{"formula": "rutile germanium(IV) oxide", "sg": "P4_2/mnm, tetragonal", "case": "+0.75% uniaxial deformation along [110]", "xc": "DFT-PBE", "lowest optical phonon at the zone centre (negative if imaginary) [cm⁻¹]": 152.9}
{"formula": "BiAl2ScO6", "sg": "R3, rhombohedral", "xc": "SevenNet-0 (machine-learned potential)", "volume [Å³ per atom]": 11}